Computed values

- MgRu₂Ge₂ (space group I4/mmm, no. 139): LAK theoretical energy gap 0.0 eV
- cubic tungstic oxide: HISS+SOC theoretical energy gap 2.2 eV; vs lab value: WO3 (phase not stated): band gap 2.8 eV (indirect, approximate)
- Cd₃Zn₃S₂Te₄ (space group P3m1, no. 156), [1-100], [0001] shear strain component = +3.38%: optB88-vdW (remark: doubtful: the gap is so narrow that the bands may be crossed or inverted) theoretical energy gap 0.0 eV
- ordered K₀.₅Li₀.₅CuBr₂ (space group I222, no. 23), uniaxial strain ∥ [010]: +0.5%: HISS theoretical energy gap 4.1 eV